First-principles data

The (001) surface plane of orthorhombic CaRuO3 in Pnma (thickness t = 7.9 Å) was studied in r2SCAN (remark: doubtful: the result may have an error that comes from the set-up or the analysis), where its largest spin moment on one atom equals 1.253 μB. Within r2SCAN+SOC, the (110) surface plane of cubic Hf2C in Fd-3m (thickness t = 8.1 Å) is found to have a density of states within about 0.2 eV of the Fermi level of 0.883 states/eV per atom. CsBH4 in F-43m was studied in HSE06, where its computed smallest direct gap equals 6.927 eV. Within HSE06, the (100) surface plane of tetragonal Hf4Se in I-42d (thickness t = 12.4 Å) (remark: doubtful: it includes the strain energy of another functional's geometry) is found to have a surface energy of 1.64 J/m2. The Ti_Cr defect in hexagonal TaCrB4 in P6/mmm (1 of 4 replaced) was studied in PBEsol, where its density of states within about 0.4 eV of the Fermi level equals 0.379 states/eV per atom, its spin polarisation near the Fermi level equals 19.61 %, its net spin moment of the cell equals 4.717 μB and its largest spin moment on one atom equals 1.520 μB. orthorhombic Sc3GaO in Cmcm was studied in r2SCAN+rVV10, where its density of states within about 0.4 eV of the Fermi level equals 0.626 states/eV per atom. The (110) surface plane of monoclinic Nb6CP2 in C2/m (thickness t = 9.5 Å) was studied in PBEsol, where its surface energy equals 2.95 J/m2. orthorhombic Ca2CdAsSb in Cmc2_1 was studied in PET-OMAD-S (machine-learned potential), where its shear modulus (Hill average) equals 24.03 GPa, its Young's modulus (Hill average) equals 60.40 GPa, its Poisson's ratio (Hill average) equals 0.257, its longitudinal speed of sound in a polycrystal equals 3.905 km/s, its transverse speed of sound in a polycrystal equals 2.234 km/s and its elastic Debye temperature equals 246.8 K.